compound  case  method  remark  result
the reaction Al(CH3CH(CH2)CH3)2(N(CH3)2)* → Al(CH3CH(CH2)CH3)2* + N(CH3)2* on Al/Sc-terminated Al3Sc(111)  -  harmonic transition-state theory on r²SCAN+rVV10//rev-vdW-DF2  the same calculation in rev-vdW-DF2 missed its lab check on barriers  log10(k<sub>1</sub>/s⁻¹), forward step, T = 200 °C 6.7; log10(k<sub>1</sub>/s⁻¹), forward step, T = 300 °C 7.8; log10(k<sub>1</sub>/s⁻¹), forward step, T = 400 °C 8.6; log10(k<sub>rev</sub>/s⁻¹) at 300 °C, per site at unit coverages 7.7; log10 γ at 300 °C, γ = reaction probability per gas-surface collision 0.0
ZrF<sub>4</sub>(100) in the β phase  reaction Zr* + 4 F* + 3 SiBr4(g) → Zr vacancy + ZrFBr3(g) + 3 SiFBr3(g) at a top Zr atom (originally bonded to 6 F), 1.54 nm² cell  r²SCAN+rVV10  this method missed its lab check on which materials etch  net reaction energy per atom removed 2.33 eV
zinc blende Al0.67Sc0.33N with Ca on 8.33% of the cation sites and O on 8.33% of the anion sites  stress-free, one quasi-random Al28Sc16Ca4N44O4 cell  r²SCAN+rVV10  not checked against measurements  E − E<sub>wz</sub> 140.2 meV per formula unit
low-density amorphous InGaZnO<sub>4</sub> (5.53 g/cm³)  Zn atom (bonded to 4 O at 1.93 to 2.14 Å), defect-free, quenched sample 5  r2SCAN  such values missed their lab check; a learned potential made the glass  electric quadrupole interaction constant C_Q(⁶⁷Zn) 17.2 MHz; electric field gradient asymmetry parameter 0.34